Within HSE06 on r2SCAN geometries, a Zn atom (bonded to 5 O; 3.16 Å from the defect) at interstitial H (charge -1; as H on metal; nearest metals Ga at 1.6 Å, Zn at 1.8 Å, Zn at 2.9 Å, Zn at 3.2 Å and Zn at 3.3 Å) in InGaZnO₄ in the amorphous state (remark: such values missed their lab check; a learned potential made the glass; the structure isn't a minimum in HSE06; usually not the lowest form at this charge) is found to have a ⁶⁷Zn NMR quadrupolar coupling parameter C_Q of -19.1 MHz.

The reaction O-H* + AlMe2(OiPr) → O-AlMe(OiPr)* + CH4 (AlMe2(OiPr) = isopropoxodimethylaluminium) at a full inhibitor layer of bis(dimethylamino)dimethylsilane (bound by SiMe2(NMe2)2 + H* → SiC4H12N* + C2H7N; 2.1 per nm²) on amorphous SiO₂ with 4.1 OH per 100 Å² of surface (1.45 nm² cell) was studied in HSE06-D3(BJ)//r2SCAN+rVV10 (remark: not checked against measurements; one patch of a glass that a learned potential made; the slab has a lower form), where its energy of the transition state with respect to the separated reactants equals -0.09 eV, its surface reaction barrier starting from the adsorbed state equals 1.28 eV, its change in transition-state energy on inhibition, inhibited minus uninhibited, most favourable site on each surface equals 1.03 eV, its reaction energy from the separated reactants to the adsorbed products equals -1.65 eV and its E(separated products) − E(separated reactants) equals -1.71 eV.